r2SCAN+rVV10 run on La-doped zinc-blende Al₀.₈₃Sc₀.₁₇N (16.7% of cations replaced), fully relaxed, single Al₃₂Sc₈La₈N₄₈ SQS finished: volume per cation site = 24.91 Å³
r2SCAN+rVV10 run on polar orthorhombic (Pca21) ZrO2 with Ta on 12.5% of the cation sites and compensating vacancies on 3.12% of the cation sites, stress-free, one quasi-random Zr27Ta4O64 cell, uniform polarization reversal with oxygen crossing the cation planes, through Pbcm finished: volume per cation site (at the transition state) = 32.78 Å³, computed band gap (at the transition state) = 3.7 eV